Computed values

Compound  System  Method  Remark  Average P–P bond length over 4 bonds to the defect P in a 64-site supercell with one k-point [Å]
zinc-blende InP  antisite P on the In sublattice, tetrahedral Td center with net charge +2  HSE06 at r2SCAN's lattice  further local modes may be missing  2.264